| Formula | Case | Method | Remark | Result |
|---|---|---|---|---|
| amorphous In-Ga mixed oxide with a molar In-to-Ga ratio of 2:1 | O atom (bonded to 2 In and 1 Ga; 2.97 Å from the defect) at an O vacancy holding two H (charge +2; as one H on metal and a hydroxyl; the missing O was bonded to 2 In and 1 Ga; nearest metals Ga at 1.9 Å, In at 2.2 Å, In at 2.2 Å, In at 3.4 Å and In at 3.7 Å) | r2SCAN | such values missed their lab check; a learned potential made the glass | ¹⁷O quadrupole coupling constant (C_Q) -6.29 MHz; asymmetry parameter η of the electric field gradient tensor 0.73 |
| amorphous Ga-Zn oxide (Ga:Zn = 5:1) | O atom (bonded to 1 Ga and 2 Zn at 1.83 to 1.99 Å), defect-free, quenched sample 3 | HSE06 on r2SCAN geometries | such values missed their lab check; a learned potential made the glass | ¹⁷O quadrupole coupling constant (C_Q) 5.92 MHz |
| amorphous In-Ga-Zn-O (In:Ga:Zn = 1:4:1) | O atom (bonded to 1 In and 2 Ga; to 2 In and 2 Ga without the defect; 3.24 Å from the defect) at interstitial H (charge +1; as a hydroxyl; nearest metals Ga at 2.3 Å, In at 2.8 Å, Ga at 3.0 Å, Zn at 3.1 Å and Ga at 3.2 Å) | r2SCAN | such values missed their lab check; a learned potential made the glass; includes a lasting rearrangement of the glass | ¹⁷O quadrupole coupling constant (C_Q) 4.70 MHz; asymmetry parameter η of the electric field gradient tensor 0.82 |
| amorphous In-Ga-Zn-O (In:Ga:Zn = 1:2:1) | O atom (neighbours Ga at 1.85 Å (which has 4 O), Zn at 1.92 Å (4 O), In at 2.06 Å (4 O); 3.04 Å from the defect) at an O vacancy holding one H (charge +1; as H on metal; the missing O was bonded to 1 In, 1 Ga and 1 Zn; nearest metals Zn at 2.0 Å, Ga at 2.0 Å, In at 2.9 Å, Ga at 3.1 Å and Ga at 3.2 Å) | LAK on r2SCAN geometries | such values missed their lab check; a learned potential made the glass | ¹⁷O quadrupole coupling constant (C_Q) 5.47 MHz; asymmetry parameter η of the electric field gradient tensor 0.62 |
| amorphous In-Ga mixed oxide with a molar In-to-Ga ratio of 3:1 | O atom (bonded to 1 In and 2 Ga at 1.84 to 2.15 Å), quenched sample no. 6, free of defects | HSE06 on r2SCAN geometries | such values missed their lab check; a learned potential made the glass | ¹⁷O quadrupole coupling constant (C_Q) 4.49 MHz |
| amorphous In-Zn oxide (In:Zn = 2:1) | O atom (bonded to 4 In; 2.80 Å from the defect) at an O vacancy holding one H (charge +1; as H on metal; the missing O was bonded to 3 In; nearest metals In at 1.7 Å, In at 2.0 Å, In at 3.3 Å, Zn at 3.5 Å and In at 3.6 Å) | LAK on r2SCAN geometries | such values missed their lab check; a learned potential made the glass; includes a lasting rearrangement of the glass | ¹⁷O quadrupole coupling constant (C_Q) 2.15 MHz |
| amorphous In-Ga-Zn-O (In:Ga:Zn = 3:1:1) | O atom (of a hydroxyl; neighbours Ga at 1.99 Å (which has 6 O), In at 2.21 Å (5 O), In at 2.51 Å (6 O); H at 0.982 Å; 0.98 Å from the defect) at interstitial H (charge +1; as a hydroxyl; nearest metals Ga at 2.4 Å, In at 2.6 Å, In at 2.7 Å, Zn at 2.8 Å and In at 3.0 Å) | HSE06 on r2SCAN geometries | such values missed their lab check; a learned potential made the glass; the sign means little, as η is near 1 | ¹⁷O quadrupole coupling constant (C_Q) 5.45 MHz; asymmetry parameter η of the electric field gradient tensor 0.90 |
| a-InGaZnO$_4$ cooled at a rate of 270 × 10¹² K/s | O atom (of a hydroxyl; neighbours Zn at 1.97 Å (which has 4 O), Zn at 2.06 Å (4 O), Ga at 2.10 Å (5 O); H at 0.984 Å; 0.98 Å from the defect) at interstitial H (charge +1; as a hydroxyl; nearest metals Zn at 2.3 Å, Zn at 2.5 Å, Ga at 2.7 Å, Ga at 3.0 Å and In at 3.0 Å) | r2SCAN | such values missed their lab check; a learned potential made the glass; the sign means little, as η is near 1 | ¹⁷O quadrupole coupling constant (C_Q) -4.30 MHz; asymmetry parameter η of the electric field gradient tensor 0.90 |
| amorphous In-Ga mixed oxide with a molar In-to-Ga ratio of 1:1 | O atom (bonded to 1 In and 2 Ga at 1.85 to 2.14 Å), quenched sample no. 5, free of defects | HSE06 on r2SCAN geometries | such values missed their lab check; a learned potential made the glass | ¹⁷O quadrupole coupling constant (C_Q) -5.70 MHz |
| amorphous In-Ga-Zn-O (In:Ga:Zn = 3:2:1) | O atom (bonded to 2 In and 1 Ga; to 3 In and 1 Ga without the defect; 2.85 Å from the defect) at an O vacancy (charge +2; the missing O was bonded to 1 In, 1 Ga and 1 Zn; nearest metals In at 2.2 Å, Ga at 2.5 Å, Zn at 2.7 Å, Zn at 2.7 Å and In at 3.5 Å) | r2SCAN | such values missed their lab check; a learned potential made the glass | ¹⁷O quadrupole coupling constant (C_Q) 2.96 MHz; asymmetry parameter η of the electric field gradient tensor 0.60 |
| amorphous Ga-Zn mixed oxide with a molar Ga-to-Zn ratio of 1:2 | O atom (bonded to 1 Ga and 3 Zn; 2.85 Å from the defect) at an O vacancy holding one H (charge +1; as H on metal; the missing O was bonded to 1 Ga and 3 Zn; nearest metals Ga at 1.8 Å, Zn at 2.0 Å, Zn at 2.3 Å, Zn at 3.1 Å and Ga at 3.4 Å) | LAK on r2SCAN geometries | such values missed their lab check; a learned potential made the glass; includes a lasting rearrangement of the glass; the sign means little, as η is near 1 | ¹⁷O quadrupole coupling constant (C_Q) -2.89 MHz |
| In$_2$O$_3$ in the amorphous state | O atom (bonded to 4 In; 3.40 Å from the defect) at an O vacancy with one H 2.8 Å away (charge -1; as H on metal; the missing O was bonded to 4 In; the metals nearest to the vacant site are In at 1.8 Å, In at 2.1 Å, In at 2.1 Å, In at 2.6 Å and In at 3.7 Å) | LAK on r2SCAN geometries | such values missed their lab check; a learned potential made the glass; it may ionize in a larger cell; metals trap two of the electrons, and in HSE06 such forms are almost never as stable as charge +1; the sign means little, as η is near 1 | ¹⁷O quadrupole coupling constant (C_Q) -1.78 MHz |
| amorphous In-Ga-Zn oxide (In:Ga:Zn = 2:1:3) | O atom (bonded to 2 In and 2 Zn; 3.13 Å from the defect) at interstitial H (charge +1; as a hydroxyl; nearest metals In at 2.5 Å, In at 2.6 Å, Ga at 2.6 Å, Zn at 2.7 Å and In at 2.7 Å) | LAK on r2SCAN geometries | such values missed their lab check; a learned potential made the glass | ¹⁷O quadrupole coupling constant (C_Q) 2.99 MHz |
| amorphous In-Ga mixed oxide with a molar In-to-Ga ratio of 1:2 | O atom (bonded to 3 Ga; 3.62 Å from the defect) at an O vacancy holding one H (charge -1; as H on metal; the missing O was bonded to 1 In and 2 Ga; nearest metals Ga at 1.8 Å, In at 2.1 Å, Ga at 2.4 Å, In at 3.0 Å and Ga at 3.6 Å) | r2SCAN | such values missed their lab check; a learned potential made the glass; it may ionize in a larger cell; metals trap two of the electrons, and in HSE06 such forms are almost never as stable as charge +1 | ¹⁷O quadrupole coupling constant (C_Q) 6.10 MHz; asymmetry parameter η of the electric field gradient tensor 0.22 |
| amorphous Ga-Zn mixed oxide with a molar Ga-to-Zn ratio of 1:1 | O atom (bonded to 1 Ga and 3 Zn at 1.90 to 2.22 Å), quenched sample no. 6, free of defects | HSE06 on r2SCAN geometries | such values missed their lab check; a learned potential made the glass | ¹⁷O quadrupole coupling constant (C_Q) -2.33 MHz |
| Ga$_2$O$_3$ in the amorphous state | O atom (bonded to 3 Ga; 2.72 Å from the defect) at an O vacancy (charge 0; the missing O was bonded to 3 Ga; nearest metals Ga at 1.4 Å, Ga at 1.8 Å, Ga at 2.2 Å, Ga at 2.8 Å and Ga at 3.0 Å) | HSE06 on r2SCAN geometries | such values missed their lab check; a learned potential made the glass | ¹⁷O quadrupole coupling constant (C_Q) 5.23 MHz |